With DFT (LDA), we obtain for Cd2Sc3InO8 [R-3m, #166] an atomic volume of 13 Å³ per atom.
Calculations on MnV2S6 [C2/m] with rev-vdW-DF2 yield a magnetic moment per atom of 0.1 Bohr magnetons per atom.
With RPA@PBEsol, we obtain for NbAgCoNi3 [R3m, #160] (remark: doubtful: it includes the strain energy of another functional's geometry) a ΔHf of -0.1 eV/atom.
With HSE03+SOC, we obtain for LaPt2Ag3 [P6/mmm] an average DOS within approximately ±0.2 eV of the Fermi level of 0.286 states/eV per atom.
Calculations on K3RbBeP2 [R3m] with r²SCAN+D3(BJ) yield a total (electronic + ionic) dielectric constant of 8.
Calculations on Ga3AlNAs3 [Pm, #6] (+1% biaxial strain parallel to (001)) with DFT (LDA) yield an atomic volume of 19 Å³ per atom.
Calculations on Zn3STe2 [P63mc] with PET-OMAD-S (machine-learned potential) yield a lowest optical-branch frequency at the BZ center (negative for an imaginary mode) of 26.98 1/cm, a Tr(κL)/3 at 300 K of 6.447 W/(m K), a κ_lat ⊥ c at 300 K of 6.665 W/(m K), a lattice thermal conductivity parallel to c (300 K) of 6.011 W/(m K) and a Tr(κL)/3 at 300 K with zero isotopic mass variance of 6.658 W/(m K).
Calculations on BaMgF2 [R-3m, #166] with DFT-PBEsol yield an average DOS within approximately ±0.2 eV of the Fermi level of 0.123 states/eV per atom, an arithmetic mean of the Voigt and Reuss shear moduli of 16.81 GPa, a Young's modulus E in the Hill approximation of 44.71 GPa, a single-crystal elastic constant C11 of 67.18 GPa, a single-crystal elastic constant C12 of 33.89 GPa and a single-crystal elastic constant C13 of 31.50 GPa.
Calculations on CaSnS2 [P4/mmm, #123] (+1.5% biaxial strain parallel to (001)) with DFT-PBEsol yield an atomic volume of 24 Å³ per atom.
Calculations on WB2 [R-3m, #166] with DFT-PBEsol yield a lowest optical-branch frequency at the BZ center (negative for an imaginary mode) of 138.9 1/cm.
Calculations on ordered CuIn0.5Ga0.5O2 [Pmma, #51] with PET-OMat-S (machine-learned potential) (remark: without LO-TO splitting) yield a highest-frequency Γ mode without LO–TO splitting of 692 1/cm.
With rVV10, we obtain for LiSe8 [P-1, #2] a calculated density of 4.438 g/cc, an average nearest-neighbor distance ⟨dNN⟩ of 2.297 Å, a length of lattice vector a of 5.477 Å, a lattice constant b of 7.183 Å, a unit-cell edge length c of 7.397 Å and a d_avg (Se site to first-shell neighbours) of 2.259 Å.